When the F-43m phase of GaP with C-for-P substitution at 6.25% of the P positions (doping level 1.5×10²¹ cm⁻³) (periodic neutral impurities, r2SCAN lattice of the undoped host, spin-orbit coupling neglected) is calculated with LAK on r2SCAN geometries (remark: the same calculation in HSE06 missed its lab check), the optical effective mass of the valence-band holes is 0.528 m₀ and the bare plasma energy is 2.01 eV.
We ran HSE06 on r2SCAN geometries on Si (Fd-3m) with In on 0.781% of the Si sites (3.9×10²⁰ cm⁻³) (periodic array of neutral dopants, at the undoped r2SCAN lattice, no spin-orbit coupling) (remark: this method missed its lab check; the mass is rough, as the band is strongly mixed) and found that its optical effective mass of the valence-band holes is 0.394 m₀ and its bare plasma energy is 1.16 eV.